Simulation summary

monoclinic CsTlZrTe₃ in P2₁/c, #14, temperature: 300; Boltzmann equation in r2SCAN; mean relative phonon linewidth at 300 K (BTE, r2SCAN) 8.59 %
tetragonal ZnBeTe₂ in I-42d, #122; G0W0 with spin-orbit coupling; calculated band gap 2.91 eV
cubic FePt₁₂O₁₆ in Fm-3, #202; r2SCAN+U; shear modulus of elasticity 67 GPa; elastic modulus (E) 184 GPa
tetragonal ordered Ag₄Br₀.₅Cl₀.₅ in P4/nmm, #129, (001)-oriented surface; r2SCAN+rVV10; γ_surf 0.16 J/m2
cubic La₃Ga₃Cr₂O₁₂ in Ia-3d, #230, temperature: 600; Boltzmann equation in r2SCAN+U; average phonon linewidth-to-frequency ratio at 600 K from the Boltzmann transport equation with r2SCAN+U 2.64 %
Al2TeO6 in P42/mnm, temperature: 300; Boltzmann equation in r2SCAN; κ_l,avg (300 K, phonon BTE, r2SCAN) 32.69 W/mK; lattice contribution to the thermal conductivity along the least conducting axis at 300 K, calculated by solving the BTE with the r²SCAN functional 31.03 W/mK; max/min LTC anisotropy at 300 K (DFT-r2SCAN + BTE) 1.16; mean relative phonon linewidth at 300 K (BTE, r2SCAN) 0.61 %; fractional contribution of intermode tunnelling to κ_ph at T = 300 K from the phonon Boltzmann equation in r2SCAN 1.21 %
VO2 in Pbcn, double counting: following, bands: r2scan, kelvin: 600; r2SCAN+DMFT at 600 K, paramagnetic, with an assumed rate for phonons; DMFT resistivity at 600 K 417 uOhm cm
YMo2Si in Cmcm; DFT-r2SCAN; shear modulus of elasticity 45 GPa; elastic modulus (E) 121 GPa
orthorhombic Ba₄InO in Cmcm, #63; DFT-r2SCAN (remark: only rough, in a semimetal); second-highest principal plasma energy divided by the highest 0.90
cubic ScZrRu₂ in Fm-3m, #225, (110)-oriented surface; DFT-r2SCAN; workfunction 4.14 eV
trigonal WSeS in P-3m1, #164, carriers: holes; full matrix elements in PBEsol, on HSE06's bands; mobility of holes computed using the full matrix elements 360 cm²/Vs
orthorhombic CaAl₂Ge₂ in Pnma, #62; DFT-HSE06; calculated band gap 0.00 eV